Simulation summary

| Compound | Space group | Functional | Remark | ΔH_mix relative to Cu₄Mg₂SiGeS₈ (Amm2) and Cu₄Mg₂SiGeSe₈ (Amm2) [meV/atom] |
|---|---|---|---|---|
| ordered Cu₂MgSi₀.₅Ge₀.₅Se₂S₂ | Amm2 | PBEsol+U | doubtful: it includes the strain energy of another functional's geometry | 6.753 |